First-principles data

the aqueous cleavage of the Si-O bond of Si(OSiH3)2(OH)-OSiH3 (a cluster model of SiO2) by NH3 (3 further explicit waters, etchant at 1 mol/L, associative path) was studied in PBE0-D3(BJ)/SMD//B3LYP-D4 (remark: this method missed its lab check), where its relative Gibbs energy of intermediate 3 (adduct, 25 °C, separated reactants = 0) equals 100.3 kJ/mol, its ΔG(INT4) vs. separated reactants (adduct, 25 °C) equals 100.8 kJ/mol, its G(TS4) − G(separated reactants) for Si-O cleavage at 25 °C equals 101.5 kJ/mol and its product-complex free energy at 25 °C, referenced to the free reactants equals 54.1 kJ/mol.